r2SCAN+rVV10 gives Se4Te2V2Zr [P3m1] (ferromagnetic (10-10) planes stacked antiferromagnetically) a net moment of 0.0 μB per atom.